Computed values

When the (001) surface plane of monoclinic RbBiO2 (space group C2/c) (5.0 Å thick) is calculated with GGA-PBEsol, the E_vac − E_VBM is 4.40 eV.
When a neutral Ge vacancy in GeSiO4 (space group P-421m) (24-atom cell) is calculated with GGA-PBE (remark: doubtful: the moment doesn't fit the electron count, so bands are partly filled on this k-mesh), the net μ_spin per cell is 3.684 Bohr magnetons and the highest spin moment of any atom is 0.451 Bohr magnetons.
We ran SevenNet-0 (machine-learned potential) on a neutral Zn vacancy in defect chalcopyrite zinc aluminum selenide (pure-element reservoirs, 35-atom supercell) and found that its formation energy E_f is 2.51 eV.
When rhombohedral GeLuScTiO6 (space group R3) is calculated with MACE-MPA-0 (machine-learned potential), the C44 is 59.43 GPa, the highest zone-center phonon frequency of the computed cell is 635.0 cm⁻¹ and the ΔE_mix vs. R3 GeSc2TiO6 and R3 GeLu2TiO6 is -10.04 meV/atom.